{"compound": "ordered YIn0.5Al0.5O3", "space_group": "R3, No. 146", "method": "SevenNet-0 (machine-learned potential)", "isotropic shear modulus μ (Hill approximation) [GPa]": 61.52, "Hill-averaged Young's modulus [GPa]": 158.9, "C11 [GPa]": 265.0, "C12 [GPa]": 135.2, "C13 [GPa]": 74.78, "C33 [GPa]": 138.2}
{"compound": "AlB2As2P", "space_group": "P3m1, No. 156", "system": "neutral B_P center (site 1 of 2), 48 atoms per supercell, pure elements as reference", "method": "PBEsol", "defect formation enthalpy ΔHf [eV]": 2.21}